r2SCAN+rVV10 run on defect chalcopyrite ZnGa2S4 [I-4], (100) surface finished: semilocal ionisation energy = 7.36 eV, semilocal electron affinity = 4.41 eV